First-principles data

Crystal	Space group	System	Functional	Remark	Theoretical band gap Eg [eV]	measured
La4N2O	R-3m	(11-20) surface plane, 5.4 Å thin film	vdW-DF-cx	-	0.00	-
PdCu3	I4/mmm	-	DFT-HSE06	-	0.00	PdCu3 (Fm-3m): band gap 0 eV (a metal, no gap)
IrSnS4	C2/m	sheet, 4 layers	HSE06+D3(BJ)	-	0.00	-
ordered Rb0.5K0.5BiO2	C2	-	HISS+SOC	-	3.38	-
ordered Mg0.75Zn0.25Ga	Immm	(100) surface plane, 6.0 Å thin film	DFT-HSE06	-	0.00	-
IrPt3Sb8	R-3	(0001) surface plane, 7.5 Å thin film	DFT-r2SCAN	-	0.00	-
Ga2AlSb3	Cmc2_1	(100) surface plane, 19.4 Å thin film	HSEsol	-	1.24	-
ordered In0.5Ga0.5P0.5As0.5	Pmm2	-	DFT-HSE06	-	1.11	-
MgTi2C	P6_3/mmc	-	DFT-HSE06	-	0.00	-
PbSnS2	C2/m	-	DFT-HSE06	-	0.17	PbSnS2 (Pnma): optical gap 1.05 eV
Ba2CdBi2	Cmc21	(100) surface, 10.0 Å film	HSEsol	-	0.74	-
FeCoNi2	P-3m1	(11-20) surface plane, 6.2 Å thin film	r2SCAN+rVV10	-	0.00	-
BaAl2Te4	P4/nbm	(101) surface plane, 13.1 Å thin film	DFT-PBEsol	-	1.59	-
Au6In2BiSb3	Pm	-	DFT-HSE06	-	0.00	-
SrCrMn2F8	Cmmm	(100) surface plane, 10.5 Å thin film	DFT-HSE06	not the ground state	2.43	-
LiCa2Y3S6	C2/m	-	DFT (LDA)	-	0.00	-
TiNi2Si3	I4/mmm	-	DFT-HSE06	-	0.00	-
CaAgGe2	Pnma	(010) surface plane, 10.8 Å thin film	DFT-PBEsol	-	0.00	-
RhCu4Al5	P4/m	(110) surface, 9.3 Å film	HISS	-	0.00	-
CaHfZrIr2	I-4m2	-	DFT-HSE06	-	0.00	-
Y2Ag2Sn	P4/mbm	(100) surface plane, 15.2 Å thin film	DFT-HSE06	-	0.00	-
ordered Zn0.2Cd0.8S0.4Te0.6	Cm	-	DFT-HSE06	-	0.95	-
Pt5Al	P4/mmm	(110) surface plane, 7.9 Å thin film	DFT-HSE06	-	0.00	-
MgZrNi2	Amm2	(010) surface, 5.0 Å film	DFT-HSE06	-	0.00	-